crystal & case & theory & remark & ¹⁷O C_Q [MHz] \\
\hline
InGaZnO$_{4}$ quenched into the amorphous state at 270 K ps⁻¹ & O atom (bonded to 1 In, 2 Ga and 1 Zn; 3.04 Å from the defect) at an O vacancy (charge 0; the missing O was bonded to 1 In, 1 Ga and 1 Zn; nearest metals Ga at 1.6 Å, In at 2.4 Å, Zn at 2.5 Å, Zn at 2.8 Å and In at 3.0 Å) & LAK on r2SCAN geometries & such values missed their lab check; a learned potential made the glass; it may ionize in a larger cell & -2.07 \\